{"formula": "CuAu-ordered CuInS2", "sg": "P-4m2, tetragonal", "case": "Re incorporated on the In sublattice, substituted fraction x = 1/8", "xc": "r²SCAN", "lattice parameter a [Å]": 3.916, "lattice parameter c [Å]": 5.434, "avg. dopant–NN distance (4 neighbors) [Å]": 2.281, "ΔV/V (per-atom volumes) [%]": -1.833}
{"formula": "monoclinic Cd4SnSe5", "sg": "C2/m, monoclinic", "case": "Al incorporated on the Cd sublattice (site 1 of 2), substituted fraction x = 1/12", "xc": "r²SCAN", "lattice parameter a [Å]": 7.024, "b-axis length [Å]": 4.057, "lattice parameter c [Å]": 16.76, "avg. dopant–NN distance (6 neighbors) [Å]": 2.631, "ΔV/V (per-atom volumes) [%]": -0.537}